Computed values

Within r2SCAN, MgHfPd2 intermetallic [Fm-3m] (+3% isotropic strain within the (111) plane) is found to have a lattice parameter a of 6.553 Å, a density of 9.831 g/cm3, a mean nearest-neighbour distance of 2.724 Å, a shortest bond length from Mg to its first coordination sphere of 2.716 Å, a maximum first-shell bond length around magnesium of 2.877 Å and a lattice strain Δd/d0 of the (111) planes of -2.569 %. Within r2SCAN, Fe [Fm-3m] (at 7.5 GPa) (remark: doubtful) is found to have a lattice parameter a of 3.386 Å, a density of 9.551 g/cm3, a mean nearest-neighbour distance of 2.395 Å, a shortest bond length from Fe to its first coordination sphere of 2.395 Å, a maximum first-shell bond length around iron of 2.395 Å and a volumetric change of -2.239 %. Experimentally, Fe (α bcc, Im-3m) at ambient pressure has a density of 7.9 g/cm³. Experimentally, Fe (γ, fcc, Fm-3m) at ambient pressure has a = 3.591 Å (295 K). C40 TaGe2 was studied in r2SCAN, where its lattice parameter a equals 4.967 Å, its unit cell dimension c equals 6.751 Å, its density equals 11.27 g/cm3, its mean nearest-neighbour distance equals 2.662 Å, its shortest bond length from Ge to its first coordination sphere equals 2.655 Å and its maximum first-shell bond length around germanium equals 2.893 Å. In the lab, it shows a = 4.958, c = 6.751 Å (CrSi2 type) and a density of 11.392 g/cm³ (CrSi2 type, X-ray density). Within r2SCAN, ordered In0.8Al0.2P [I-4m2] is found to have a lattice parameter a of 4.110 Å, a unit cell dimension c of 29.08 Å, a density of 4.333 g/cm3 and a mean nearest-neighbour distance of 2.503 Å. DyIrSi3 (dysprosium iridium silicide) [I4mm] was studied in PBEsol, where its lattice parameter a equals 4.137 Å, its unit cell dimension c equals 9.798 Å, its density equals 8.692 g/cm3 and its mean nearest-neighbour distance equals 2.474 Å. Within r2SCAN, MgLa2 intermetallic [Cmcm] (-0.5% isotropic strain within the (001) plane) is found to have a lattice parameter a of 3.952 Å, a cell length b of 17.83 Å, a unit cell dimension c of 5.744 Å, a density of 4.960 g/cm3, a mean nearest-neighbour distance of 3.419 Å and a shortest bond length from La to its first coordination sphere of 3.407 Å. Within r2SCAN, Cs2CoS2F [P-3m1] is found to have a lattice parameter a of 3.674 Å, a unit cell dimension c of 11.35 Å, a density of 5.106 g/cm3, a mean nearest-neighbour distance of 2.637 Å, a shortest bond length from F to its first coordination sphere of 2.897 Å and a maximum first-shell bond length around fluorine of 2.897 Å. ZrTe2 (zirconium telluride) [R-3m] was studied in r2SCAN+D3(BJ), where its lattice parameter a equals 3.985 Å, its unit cell dimension c equals 20.91 Å, its density equals 6.000 g/cm3, its mean nearest-neighbour distance equals 2.903 Å, its shortest bond length from Zr to its first coordination sphere equals 2.903 Å and its maximum first-shell bond length around zirconium equals 2.903 Å. In experiments on ZrTe2 (P-3m1), the density is 6.38 g/cm³. Within r2SCAN, ordered Ga0.25Al0.75Sb0.25As0.75 [R3m] is found to have a lattice parameter a of 4.096 Å, a unit cell dimension c of 40.17 Å, a density of 4.242 g/cm3, a mean nearest-neighbour distance of 2.479 Å, a shortest bond length from As to its first coordination sphere of 2.452 Å and a maximum first-shell bond length around arsenic of 2.492 Å. Within r2SCAN, ordered Sr0.5Ca0.5O2 [C2] is found to have a lattice parameter a of 7.007 Å, a cell length b of 3.729 Å, a unit cell dimension c of 7.229 Å, a density of 3.831 g/cm3, a mean nearest-neighbour distance of 1.809 Å and a lattice angle β of the conventional cell of 118.4 °. ordered Sc0.5Ga0.5N [P2/m] (+1.2% isotropic strain within the (100) plane) was studied in HSE06, where its lattice parameter a equals 5.270 Å, its cell length b equals 3.128 Å, its unit cell dimension c equals 7.663 Å, its density equals 5.626 g/cm3, its mean nearest-neighbour distance equals 2.143 Å and its shortest bond length from Ga to its first coordination sphere equals 2.120 Å. ordered Sn0.6Si0.3Ge0.1 [R3m] (at 4.5 GPa) was studied in r2SCAN, where its lattice parameter a equals 4.247 Å, its unit cell dimension c equals 52.13 Å, its density equals 5.318 g/cm3, its mean nearest-neighbour distance equals 2.536 Å, its shortest bond length from Si to its first coordination sphere equals 2.360 Å and its maximum first-shell bond length around silicon equals 2.582 Å.